Computed values

| Formula | Space group | Case | Theory | Remark | Result |
|---|---|---|---|---|---|
| rhombohedral LaAlO3 | R-3c | Ca on La's site next to interstitial H, in its lowest form at each charge | DD-r2SCAN | rough, as the host's stress is far from linear; not checked against measurements | lowest principal value of the elastic dipole (positive if it expands the crystal) (charge 0) -2.7 eV; middle principal value of the elastic dipole (positive if it expands the crystal) (charge 0) 2.7 eV; highest principal value of the elastic dipole (positive if it expands the crystal) (charge 0) 3.5 eV |
| stibnite Sb2S3 | Pnma | Cr on Sb's site, on the 4c site with 5 S neighbours at a mean 2.70 Å | HSE06 | a charge may not be stable; this method missed its lab check | lowest stable charge -3 e |